Computed values

Compound; Symmetry; Method; Remark; Highest phonon wavenumber at q = 0 (without LO–TO splitting) [1/cm]
Cu₂CdTiS₂Se₂; Fmm2, No. 42; DFT (r2SCAN); without LO-TO splitting; 397